First-principles data

cubic Ca2Sn | r2SCAN+rVV10 | ρ 3.11 g/cm³ | energy relative to competing phases 25 meV atom⁻¹ | atomisation energy per atom 3.39 eV atom⁻¹; vs expt.: Ca2Sn (Pnma): density 3.47 g/cm³ (single crystal, 273 K)
Zr2Te in Pnma | r²SCAN | ρ 7.45 g/cm³ | energy relative to competing phases 1 meV atom⁻¹ | atomisation energy per atom 5.29 eV atom⁻¹ | electronic density of states at the Fermi level N(E_F) 0.63 per eV per atom
CaZn2 in Imma | r2SCAN+rVV10 | ρ 4.66 g/cm³ | energy relative to competing phases -34 meV atom⁻¹ | atomisation energy per atom 2.17 eV atom⁻¹ | electronic density of states at the Fermi level N(E_F) 0.46 per eV per atom
La24BiGa7O48 in Cm | r2SCANh | ρ 6.26 g/cm³ | energy relative to competing phases 13 meV atom⁻¹
CuPt-ordered GaAlAs2 in R3m | PBEsol | ρ 4.50 g/cm³ | energy relative to competing phases 3 meV atom⁻¹
CrTa2S6 in C2/m | r2SCAN+rVV10 | ρ 5.63 g/cm³ | energy relative to competing phases 11 meV atom⁻¹ | atomisation energy per atom 5.40 eV atom⁻¹ | electronic density of states at the Fermi level N(E_F) 0.26 per eV per atom
Lu2Re3Si5 in P4/mnc | r²SCAN | ρ 10.83 g/cm³ | energy relative to competing phases -5 meV atom⁻¹ | atomisation energy per atom 6.05 eV atom⁻¹ | electronic density of states at the Fermi level N(E_F) 0.36 per eV per atom
Sr3Sn2O7 in Cmc21 | r²SCAN | ρ 5.96 g/cm³ | energy relative to competing phases 0 meV atom⁻¹ | atomisation energy per atom 5.23 eV atom⁻¹
SrZn2As2 in P-3m1 | r2SCAN+rVV10 | ρ 5.54 g/cm³ | energy relative to competing phases -91 meV atom⁻¹ | atomisation energy per atom 3.10 eV atom⁻¹
InTe2 in Pnnm | r2SCAN+rVV10 | ρ 5.70 g/cm³ | energy relative to competing phases 61 meV atom⁻¹ | atomisation energy per atom 2.85 eV atom⁻¹
RuIn31P32 in Cmm2 | r2SCAN+rVV10 | ρ 4.78 g/cm³ | energy relative to competing phases 40 meV atom⁻¹ | atomisation energy per atom 3.48 eV atom⁻¹ | electronic density of states at the Fermi level N(E_F) 0.00 per eV per atom
Tb2Ta2C3 in C2/m | r²SCAN | ρ 10.84 g/cm³ | energy relative to competing phases -12 meV atom⁻¹ | electronic density of states at the Fermi level N(E_F) 0.45 per eV per atom
AgZn2InTe4 in I-4 | r²SCAN | ρ 5.76 g/cm³ | energy relative to competing phases 8 meV atom⁻¹ | atomisation energy per atom 2.62 eV atom⁻¹
Ti2CuSi4 in Cmcm | PBEsol | ρ 4.73 g/cm³ | energy relative to competing phases -5 meV atom⁻¹ | electronic density of states at the Fermi level N(E_F) 0.34 per eV per atom
γ-Mg2GeO4 | r²SCAN | ρ 4.39 g/cm³ | energy relative to competing phases -18 meV atom⁻¹ | atomisation energy per atom 5.23 eV atom⁻¹; vs expt.: density 4.38 g/cm³ (spinel)
Ti2CdN in P63/mmc, without spin polarization | r²SCAN | ρ 6.47 g/cm³ | atomisation energy per atom 4.91 eV atom⁻¹ | electronic density of states at the Fermi level N(E_F) 0.48 per eV per atom
NaCuTe2 in P4/nmm | r2SCAN+rVV10 | ρ 5.65 g/cm³ | energy relative to competing phases 35 meV atom⁻¹ | atomisation energy per atom 3.01 eV atom⁻¹ | electronic density of states at the Fermi level N(E_F) 0.39 per eV per atom
2H-TaS2 in P63/mmc | r2SCAN+D4 | ρ 6.85 g/cm³ | energy relative to competing phases -15 meV atom⁻¹ | electronic density of states at the Fermi level N(E_F) 0.55 per eV per atom; vs expt.: density 6.86 g/cm³ (hexagonal)
perovskite SrVO3 | r²SCAN | ρ 5.47 g/cm³ | energy relative to competing phases -15 meV atom⁻¹ | atomisation energy per atom 6.04 eV atom⁻¹ | electronic density of states at the Fermi level N(E_F) 0.27 per eV per atom
Lu2Cu2Sn in P4/mbm | r²SCAN | ρ 10.10 g/cm³ | energy relative to competing phases 18 meV atom⁻¹ | atomisation energy per atom 4.42 eV atom⁻¹ | electronic density of states at the Fermi level N(E_F) 0.48 per eV per atom
CaScNi in Cmcm | r²SCAN | ρ 3.29 g/cm³ | energy relative to competing phases 78 meV atom⁻¹ | atomisation energy per atom 3.82 eV atom⁻¹ | electronic density of states at the Fermi level N(E_F) 0.86 per eV per atom
K3Mn2O8 in R-3m | r²SCAN | ρ 2.95 g/cm³ | energy relative to competing phases -18 meV atom⁻¹ | atomisation energy per atom 4.17 eV atom⁻¹ | electronic density of states at the Fermi level N(E_F) 0.49 per eV per atom
SrYAl3O7 in Cmm2 | r²SCAN | ρ 3.96 g/cm³ | energy relative to competing phases 18 meV atom⁻¹ | atomisation energy per atom 6.48 eV atom⁻¹
Ca7NiMo8O32 in P1 | r2SCANh | ρ 4.40 g/cm³ | energy relative to competing phases 23 meV atom⁻¹